DFT results

Task: estimate the HSE06@PBE result for AlN (space group P-6m2, #187).
Answer: calculated bandgap 1.25 eV
Measurements on AlN (phase not stated) find a band gap of 5.9 eV (298 K, listed as indirect).

Task: estimate the DFT-PBE result for TaP (space group P63/mmc, #194) (at a pressure of 7.5 GPa).
Answer: lowest q = 0 optical phonon frequency ν_opt (minus sign if imaginary) 150.9 cm^-1

Task: estimate the DFT-PBE result for CdHgS2 (space group Pmm2) (-3% biaxial strain in the (100) plane).
Answer: d_max from Cd to its first coordination shell 2.557 Å and ε_⊥ (normal to the (100) plane) 3.007 %

Task: estimate the DFT-r2SCAN result for NaBiZr2O6 (space group P4mm).
Answer: electron band mass 1.00 m₀

Task: estimate the PBE+D3(BJ) result for Na6CTe (space group P-6m2, #187) (remark: doubtful: it includes the strain energy of another functional's geometry).
Answer: formation enthalpy 0.21 eV/atom

Task: estimate the MS2 result for ZrSe2 (space group P42/nmc, #137) (at a pressure of 2 GPa).
Answer: average volume per atom 23.3 Å³ per atom

Q: What does DFT (LDA) give for Nb3Ta2P5 (space group R-3m, #166)?
A: The formation enthalpy is -0.65 eV/atom.

Q: What does DFT-r2SCAN give for SnPbCa2O6 (space group I4/m, #87) (at a pressure of 6 GPa) (remark: doubtful)?
A: The harmonic mean of the directional hole effective masses is 1.347 m₀.

Q: What does PBE0@PBE give for AlInN2 (space group P3m1, #156) (uniaxial strain ε = -1.5% along [0001])?
A: The calculated E_g (direct) is 2.805 eV.
Measurements on Al0.5In0.5N (alloy, wurtzite, P63mc) find an optical gap of 2.56 eV (film, sputtered on sapphire, degenerate n-type 10^20-10^21 cm-3, Burstein-Moss shifted).

Task: estimate the Tersoff (force field) result for Ge3Si5 (space group Cm, #8) (uniaxial [100] strain of +3%, laterally clamped).
Answer: E(ε) − E(0) 10.29 meV per atom and tension-positive uniaxial stress 5.097 GPa

Task: estimate the PBE+D3(BJ) result for ZrTe2 (space group P-3m1, #164) (at the lattice parameters of IrTe2).
Answer: average distance from each atom to its closest neighbor 2.763 Å and mean distance between the zirconium site and the 6 closest atoms 2.763 Å

Q: What does CHGNet 0.3.0 (machine-learned potential) give for Ga5PAs4 (space group R3m, #160) (+2% equibiaxial strain in (0001))?
A: The average volume per atom is 23.4 Å³ per atom.

Q: What does PBE+D3 give for LiSbTe2 (space group R-3m, #166)?
A: The lowest q = 0 optical phonon frequency ν_opt (minus sign if imaginary) is 55.06 cm^-1.

Q: What does DFT-HSE06 give for TiYRbO4 (space group I4mm, #107) (at the lattice parameters of RbLaTiO4)?
A: The calculated E_g (direct) is 3.862 eV.

Q: What does DFT-PBE give for Hg5STe4 (space group I4/mmm) (on the lattice of Sn5STe4)?
A: The average distance from each atom to its closest neighbor is 2.922 Å and the mean distance between the mercury site and the 6 closest atoms is 3.160 Å.

Q: What does DFT-PBEsol give for Sn6Fe6Sc (space group P6/mmm, #191)?
A: The density of states N(E) averaged over approximately E_F ± 0.4 eV is 0.802 states/eV per atom, the spin polarization ratio near the Fermi energy is -30.63 % and the maximum site-projected spin moment is 2.236 μ_B.